[LDA] Ni2AgCu5 (Pmm2), -2% uniaxial strain along [100]: density of electronic states g(E) within roughly 0.2 eV on either side of the Fermi level = 0.499 states/eV per atom